First-principles data

Q: What does GGA-PBEsol give for the (100) surface of Ru2AlP [Cmcm] (4.6 Å film)?
A: The work function is 4.44 eV.

Q: What does HISS give for NbRu3Co2Al4(110) [P4mm, no. 99] (t_film = 8.5 Å)?
A: The work function is 4.68 eV.

Q: What does GGA-PBEsol give for TaSi2C3(11-20) [P3m1, no. 156] (t_film = 7.0 Å)?
A: The work function is 4.32 eV.

Task: estimate the BEEF-vdW result for the (101) surface of Cs2Ga3 [I4/mmm] (5.8 Å film).
Answer: work function 1.92 eV

Task: estimate the vdW-DF3-opt2 result for a slab cut parallel to the (100) plane of W2RuNi (film thickness ca. 8 Å, Miller indices {110} in the underlying tetragonal lattice, Rh substitution at the outermost Ni positions).
Answer: work function 4.99 eV

Q: What does HSE give for Ti3C2O(010) [C2/m, no. 12] (t_film = 13.6 Å)?
A: The work function is 2.96 eV.

Task: estimate the HSE result for Ni4AgAl5(110) [P4/mmm, no. 123] (t_film = 6.1 Å).
Answer: work function 4.76 eV

Task: estimate the GGA-PBEsol result for Rh3Cu7(110) [C2/m, no. 12] (t_film = 14.1 Å).
Answer: work function 4.83 eV

Task: estimate the GGA-PBEsol result for MgAuAg3(110) [Cmcm, no. 63] (t_film = 7.9 Å) (remark: doubtful: the k-mesh, or the interpolation on it, may be too coarse).
Answer: work function 4.18 eV

Q: What does WC give for Au3GaSn(010) [P21/m, no. 11] (t_film = 8.4 Å)?
A: The work function is 4.55 eV.

Task: estimate the GGA-PBEsol result for Y2Al(001) [Pnma, no. 62] (t_film = 4.7 Å).
Answer: work function 3.16 eV

Q: What does LDA give for a slab cut parallel to the (101) plane of Ta4FeRh (thickness ≈ 8 Å, Mn substituted for the outermost Fe)?
A: The work function is 4.13 eV.

Task: estimate the GGA-PBEsol result for the (11-20) surface of ScZr2Rh4Zn [R-3m] (4.5 Å film).
Answer: work function 4.08 eV

Q: What does r²SCAN give for a slab cut parallel to the (100) plane of Sc2Ni2In (~7 Å thick, indexed on the ordered crystal's axes)?
A: The work function is 3.38 eV.

Task: estimate the rev-vdW-DF2 result for Ti2Se(110) [C2/m, no. 12] (t_film = 9.8 Å).
Answer: work function 3.77 eV

Q: What does LDA give for FeSb2O6(100) [P42/mnm, no. 136] (t_film = 4.7 Å) (remark: doubtful)?
A: The work function is 6.18 eV.

Q: What does r²SCAN give for ZrAu(110) [P4/mmm, no. 123] (t_film = 10.7 Å)?
A: The work function is 3.77 eV.

Q: What does HSE give for SrInP(100) [P4/nmm, no. 129] (t_film = 10.7 Å) (remark: doubtful)?
A: The work function is 3.62 eV.

Q: What does LDA give for CoCuAl(100) [P21/m, no. 11] (t_film = 11.5 Å)?
A: The work function is 4.37 eV.

Task: estimate the LDA result for YAu2(001) [I4/mmm, no. 139] (t_film = 8.9 Å).
Answer: work function 5.03 eV

Task: estimate the AM05 result for Sr2Ca(110) [I4/mmm, no. 139] (t_film = 5.8 Å).
Answer: work function 0.95 eV

Q: What does r²SCAN give for a slab cut parallel to the (010) plane of YPt2In (thickness ≈ 9 Å, indices referred to the ordered cell, Al substituted for the outermost In)?
A: The work function is 3.75 eV.

Q: What does r²SCAN give for Ti4InBiN2(11-20) [P-6m2, no. 187] (t_film = 4.8 Å)?
A: The work function is 3.80 eV.

Task: estimate the GGA-PBEsol result for orthorhombic NiGe(010) [Pnma, no. 62] (t_film = 5.1 Å).
Answer: work function 4.57 eV